First-principles data

Compound & Symmetry & Theory & Result \\
\hline
Mo3V12C14 & P6_3/mcm & r²SCAN & density 6.38 g/cm³; cohesive energy 6.70 eV/atom; states at Fermi level 0.344 per eV per atom \\
FeMn2LiTe4 & I-42m & r2SCAN+rVV10 & density 4.78 g/cm³; energy above competing phases 53 meV/atom; cohesive energy 3.42 eV/atom \\
Ca3V2O7 & Cmc21 & r2SCAN+U & density 4.00 g/cm³ \\
ordered CoIn0.5Al0.5O3 & P2_1/c & r2SCAN+U & density 6.29 g/cm³; energy above competing phases 69 meV/atom \\